DFT results

Task: estimate the r²SCAN result for an atomically thin sheet of LiGaCl4.
Answer: calculated lowest direct band-gap energy E_dir 3.924 eV